First-principles data

Ir4Co(110) surface (#87), 8.4 Å slab by HSE12s (remark: doubtful) -> work function 5.13 eV
TiB (Cmcm), (100) surface, 9.8 Å film by HSE06 -> work function 3.83 eV
Ni2Se3(10-11) surface (#167), 5.0 Å slab by r²SCAN -> work function 5.28 eV
HfTi2Sb, thin film exposing the (001) face, thickness t ≈ 8 Å (ordered-cell indices), Zr substitution at the outermost Ti sites by r²SCAN (remark: doubtful) -> work function 3.82 eV
AgCu6 (Immm), (110) surface, 10.5 Å film by LDA -> work function 5.10 eV
SrPt4Ga2(001) surface (#136), 10.0 Å slab by PBEsol -> work function 4.29 eV
Ba3Pd3Cu, thin film exposing the (001) face, thickness t ≈ 15 Å (ordered-cell indices), Zn substitution at the outermost Pd sites by HSE06 -> work function 2.66 eV
Ca4Pt2Pd, (0001) film, about 8 Å thick (on the ordered crystal's own axes), with Mg for the outermost Ca by r²SCAN -> work function 3.55 eV
Ta3WMo2(101) surface (#123), 12.1 Å slab by HSE06 -> work function 3.80 eV
YCoSi (P4/nmm), (100) surface, 7.8 Å film by BEEF-vdW -> work function 3.59 eV
HfMoN(100) surface (#129), 9.5 Å slab by MS-B86bl -> work function 3.30 eV
YCo2AlC(100) surface (#63), 7.6 Å slab by HSE12s -> work function 4.12 eV
PdCo2Ta4Se12, Co_Se[0] defect (site 3 of 6) in a sheet, 38-atom simulation cell by PBEsol -> work function 5.04 eV
Ti2Nb3N5(100) surface (#12), 10.2 Å slab by r2SCAN+SOC -> work function 3.17 eV
Ni2SnSb, thin film exposing the (010) face, film thickness ~10 Å, plane indexed on the ordered lattice by LDA -> work function 4.54 eV
Y8RuCu2(100) surface (#12), 8.1 Å slab by WC -> work function 2.34 eV
Zr4CN3 (P-3m1), (11-20) surface, 6.4 Å film by r²SCAN -> work function 3.58 eV
PdGeS3, Au substituting for Pd in a sheet, 1 in 4 by HSE03 (remark: doubtful) -> work function 5.12 eV
BaMgAuGa2(100) surface (#44), 8.9 Å slab by MVS -> work function 3.52 eV
In3Te(110) surface (#123), 8.3 Å slab by PBEsol -> work function 4.30 eV
LaZnAsN (P63mc), (11-20) surface, 10.0 Å film by r2SCAN+SOC -> work function 4.16 eV
MgIn2As2, thin film exposing the (10-10) face, thickness t ≈ 10 Å (ordered-cell indices), Al substitution at the outermost In sites by PBEsol -> work function 4.72 eV
MgY2Se3, thin film exposing the (001) face, thickness t ≈ 9 Å (ordered-cell indices), Sc substitution at the outermost Y sites by r²SCAN -> work function 2.22 eV
YbRu2Si2 (I4/mmm), (100) surface, 4.1 Å film by r²SCAN -> work function 4.20 eV
Mg6Ir2Ag(10-10) surface (#164), 7.9 Å slab by HSE06 -> work function 3.83 eV
SrCa2Al(110) surface (#99), 5.4 Å slab by r²SCAN -> work function 2.72 eV
Nb5W4Mo(110) surface (#123), 9.1 Å slab by vdW-DF2 -> work function 4.79 eV
Mo2ReS5Te (#8), two-dimensional structure, 1 ML by rVV10 (remark: doubtful) -> work function 4.81 eV
YWO4(010) surface (#65), 6.9 Å slab by PBEsol -> work function 3.87 eV
Ti2ZrMoC4 (R3m), (11-20) surface, 6.2 Å film by r²SCAN -> work function 3.48 eV
Ta3W2Mo2 (P-1), (010) surface, 17.9 Å film by HSE06 (remark: doubtful: a label or description may not fit the structure that was computed) -> work function 4.40 eV
Pt3Ag5(110) surface (#123), 5.9 Å slab by BLYP -> work function 4.33 eV